Calculated properties

When W (Im-3m) is measured, the work function is 103 kcal/mol, or 4.47 eV (polycrystal, clean filament, thermionic emission). With PBEsol, we obtain for a (501) slab of tungsten (W) (Im-3m, cubic) (unreconstructed, vicinal to (100)) (remark: not checked against measurements) an electron work function of 4.1 eV. With LDA + Kubo-Greenwood on PBEsol geometries, we obtain for randomly placed Sn atoms on Si sites in TiSi2 (Fddd) (11.9 per 100 lattice sites, or 18% of the Si sites, atoms at rest, averaged over directions) (remark: over 15% unsure, as the sampled cells differ; the extrapolation to zero broadening is over 20% unsure) an electrical resistivity in the T → 0 limit of 20.1 uOhm cm and a residual resistivity per unit defect concentration of 1.7 μΩ cm per % of sites. With ωB97M-V//r2SCAN+rVV10, we obtain for CF2 on the (101) surface of α-cristobalite SiO2 carrying 4.9 NH2 groups per nm² (coverage 0.61 per nm², reacted: CH2NF2 (with NH2 from the surface, on Si)) (remark: not checked against measurements; the surface is metastable, as it has a lower form; other products may be lower) a reactive adsorption energy relative to the gas-phase molecule (negative = exothermic) of -1.83 eV. Calculations on a Rh_N center in diniobium nitride (Nb2N) (P-31m, trigonal) (the lowest of the inequivalent sites) with optB86b-vdW on r2SCAN geometries (remark: not checked against measurements) yield a solution energy of Rh relative to bulk Rh and N2 of 6.63 eV.